Crystal & Space group & System & Method & Workfunction [eV] \\
\hline
CeMg2Ni9 & R-3m & (0001)-oriented surface, outermost layer half a plane of Ni, subsurface Mg & r²SCAN & 3.48 \\
NiCu2Zn5 & I4/mmm & (101)-oriented surface, outermost layer Zn, subsurface Zn and Cu & r²SCAN & 4.23 \\
Ca3Zn8 & Immm & (001)-oriented surface, outermost layer Ca, subsurface Zn & r²SCAN & 2.67 \\
Y2Ti2Ge2N & I4/mmm & (001)-oriented surface, outermost layer Y, subsurface Ge & r²SCAN & 2.69 \\
CaAu5Zn & I-4m2 & (110)-oriented surface, outermost layer Au, subsurface AuZn & r²SCAN & 4.82 \\
Mg2Cu & Fddd & (010)-oriented surface, outermost layer half a plane of Mg2Cu2, subsurface Mg & r²SCAN & 3.59 \\
Zr5GeSb3 & P63/mcm & (0001) surface, ending in half a plane of Zr2Ge over Zr3Sb3 & r²SCAN & 3.37 \\
Ti4GaC2 & Cmcm & (021) surface, ending in Ga over Ti and Ti & r²SCAN & 3.85 \\